Simulation summary

| crystal | symmetry | method | result |
|---|---|---|---|
| C14 Laves phase ThMn2 | P63/mmc | r2SCAN+DMFT at 600 K with a fixed double counting, paramagnetic, with an assumed rate for phonons | ρ(T = 600 K) calculated within DMFT 126 uOhm cm; DMFT thermopower in the paramagnetic state at 600 K 7 uV/K |
| Fe7Co | Im-3m | r2SCAN+DMFT at 600 K with a fixed double counting | DMFT power factor in the paramagnetic state at 600 K 0.0 μW/(cm K²) |
| InGaO2 | R-3m | DFT-HSE06 | formation enthalpy -1.49 eV atom⁻¹ |
| In2Ag2GeS6 | Cc | AMSET without the carriers' screening of phonons (r2SCAN's bands fitted to HSE06's, with spin-orbit coupling) | μ_n at 600 K from AMSET 38 cm2/V·s; maximum n-type power factor at 600 K (AMSET) 3.2 μW/(cm K²); n-type Seebeck coefficient S (10¹⁹ cm⁻³, 600 K, AMSET) -223 uV/K; zT_max (n-type, 600 K, assumed κ_lat) 0.16; AMSET electron mobility along the second-best axis at 600 K 37 cm2/V·s; Fröhlich scattering rate for electrons in the pristine material at 600 K 165.3 per ps |
| Ni2CuO4 | Fd-3m | DFT-r2SCAN | volume per atom 9.5 A^3/atom |
| CuGa2O4 (copper(II) gallate) | I41/amd | r2SCAN+U | bulk modulus B_0 188 GPa |
| SnZn2Se4 | I-42m | r2SCAN+rVV10 | LTC in the direction of easiest heat flow at 300 K from the phonon Boltzmann equation at the r2SCAN level 7.16 W/(m·K) |
| V3Mo2Ru | Cmmm | phonons alone in r2SCAN, at 300 K | r2SCAN electron mean free path at 300 K, including any spin-orbit correction 10.6 nm; intrinsic (phonon-limited) resistivity ρ_e-ph at T = 300 K (r²SCAN plus SOC correction, if any) 9.91 uOhm cm |
| Zn2Cd2Te3Se | C2 | Boltzmann equation in r2SCAN+rVV10 | r2SCAN BTE coherent share of κ_lat at 300 K 1.81 %; lattice thermal conductivity anisotropy ratio κ_max/κ_min at 300 K (BTE, r2SCAN) 1.07; smallest eigenvalue of the κ_L tensor at 300 K (r2SCAN-BTE) 4.46 W/(m·K); mean relative phonon linewidth at 300 K (BTE, r2SCAN) 1.59 %; directionally averaged lattice thermal conductivity κ_L at 300 K from the r2SCAN phonon BTE 4.62 W/(m·K) |
| ScGeTe4 | Cmc21 | Boltzmann equation in r2SCAN+rVV10 | r2SCAN BTE coherent share of κ_lat at 300 K 3.22 %; mean relative phonon linewidth at 300 K (BTE, r2SCAN) 1.68 % |
| sodalite-type C4A3 (100) surface | - | DFT-r2SCAN | specific surface energy 1.68 J/m^2 |
| CdMg2Te3 | Cc | r2SCAN+rVV10 | LTC in the direction of easiest heat flow at 300 K from the phonon Boltzmann equation at the r2SCAN level 4.81 W/(m·K) |